According to HSE06, BaGe3S4 [Cmmm] has a calculated band-gap energy of 0.82 eV.
At the HSE06 level, rhombohedral Al5As4Sb [#166] shows a calculated band-gap energy of 0.00 eV.
According to r2SCAN, hexagonal CeRhIn [#189] (-1.5% (0001) biaxial strain) has a calculated band-gap energy of 0.00 eV.
According to HSE06, monoclinic La6GeTe3S2 [#12] (+2.4% [010] uniaxial strain) has a calculated band-gap energy of 0.00 eV.
At the MVS level, monoclinic C2H5F6N2Bi [#14] shows a calculated band-gap energy of 4.23 eV.
At the LAK level, anatase titania (-1.5% [100] uniaxial strain, lateral dimensions fixed) shows a calculated band-gap energy of 2.73 eV. As measured, unstrained TiO2 (anatase, I41/amd) has a band gap of 3.2 eV.
According to PBEsol, cubic Sn7Te [#225] has a calculated band-gap energy of 0.00 eV.
According to HSE06, tetragonal YFeCd5 [#123] (+1.6% (110) biaxial strain) (remark: not the ground state) has a calculated band-gap energy of 0.00 eV.
At the r2SCAN level, monoclinic InScGe2O7 [#5] (ordered C2 structure with 33% unlike-atom pairs) shows a calculated band-gap energy of 3.58 eV.
At the PBEsol+DMFT level, trigonal VSn4Te10 [#164] (-2% [11-20] uniaxial strain) shows a calculated band-gap energy of 0.00 eV.
According to optB88-vdW, Ga3Al4P6As [R3m] has a calculated band-gap energy of 1.20 eV.
At the CAM-B3LYP level, orthorhombic MgSe2 [#58] shows a calculated band-gap energy of 5.02 eV.
According to M06-HF, La4PtO8 [Cmmm] (at 3 GPa) has a calculated band-gap energy of 9.95 eV.
According to HSE06, tetragonal Ti7Cr [#139] has a calculated band-gap energy of 0.00 eV.
At the HSE06+D3(BJ) level, monoclinic Hf2VS2Se4 [#8] (-1% (001) biaxial strain) shows a calculated band-gap energy of 0.00 eV.
At the HSEsol level, monoclinic C5Cl3MnO5Sn [#14] (+2% (001) biaxial strain) shows a calculated band-gap energy of 4.63 eV.